Simulation summary

Crystal & Symmetry & System & Method & Remark & Relative decrease in lattice thermal conductivity κ$_L$ at 300 K [%] & Defect-induced thermal resistivity at 300 K [m K/kW] \\
\hline
bixbyite In2O3 & Ia-3 & B on In's site, C2-symmetric In site, charge +2, B relaxed off the site, no free-carrier scattering, 1e20 defects/cm³ & r2SCAN + T-matrix and Boltzmann transport & this method missed its lab check on dopants that give free carriers; the defect's scattering is probably a little low & 28 & 29 \\
cubic boron nitride (BN) & F$\bar{4}$3m, cubic & Zr-on-B substitution (ZrB), neutral, 1 unpaired electron, 1e20 defects/cm³ & PBEsol (partly with r2SCAN force constants) + T-matrix and Boltzmann transport & the same calculation in r2SCAN missed its lab check; leaves out scattering by the defect's spin or reorientation; from a small supercell, whose images affect the defect strongly; the force constants are rough; sensitive to a small gap between the defect's levels & 70 & 2.7 \\
indium monophosphide (InP) & - & interstitial C atom ($\mathrm{C_{i}}$), neutral, 2 unpaired electrons, 1e20 defects/cm³ & r2SCAN + T-matrix and Boltzmann transport & this method missed its lab check; leaves out scattering by the defect's spin or reorientation; rough, as an atom is too loosely held to be harmonic & 64 & 28 \\
4H-SiC & P63mc & Mo on Si's site, 4H polytype, quasi-cubic (k) Si site, charge +1, 1 unpaired electron, no free-carrier scattering, 1e20 defects/cm³, averaged over directions & PBEsol (partly with r2SCAN force constants) + T-matrix and Boltzmann transport & the same calculation in r2SCAN missed its lab check on dopants that give free carriers; the defect's scattering is probably a little low; leaves out scattering by the defect's spin or reorientation; rough, as its electronic state depends on the k-points; the force constants are rough; sensitive to a small gap between the defect's levels & 65 & 4.4 \\
α-Al2O3 & R-3c & V on Al's site, neutral, 2 unpaired electrons, 1e20 defects/cm³, averaged over directions & PBEsol (partly with r2SCAN force constants) + T-matrix and Boltzmann transport & the same calculation in r2SCAN missed its lab check; leaves out scattering by the defect's spin or reorientation; sensitive to a small gap between the defect's levels & 9.5 & 2.9 \\
wurtzite InN & P63mc & C on In's site, charge +1, C relaxed off the site, no free-carrier scattering, 1e20 defects/cm³, averaged over directions & PBEsol (partly with r2SCAN force constants) + T-matrix and Boltzmann transport & the same calculation in r2SCAN missed its lab check on dopants that give free carriers; the defect's scattering is probably a little low; from a small supercell, whose images affect the defect strongly; the host's gap nearly or wholly closes in this functional & 78 & 31 \\
zinc telluride (ZnTe) & - & P-on-Te substitution (PTe), charge -1, no free-carrier scattering, 1e20 defects/cm³ & r2SCAN + T-matrix and Boltzmann transport & this method missed its lab check on dopants that give free carriers; the defect's scattering is probably a little low & 21 & 15 \\
ZnInGaO4 & R3m & Si on O's site, ordered model, (1 Zn + 3 In)-coordinated O site, charge +4, Si relaxed off the site, like an interstitial beside a vacancy, no free-carrier scattering, 1e20 defects/cm³, averaged over directions & PBEsol (partly with r2SCAN force constants) + T-matrix and Boltzmann transport & the same calculation in r2SCAN missed its lab check on dopants that give free carriers; the defect's scattering is probably a little low; the real, disordered material conducts heat much less well; probably a little high, from the phonon mesh; rough, as an atom is too loosely held to be harmonic & 53 & 49 \\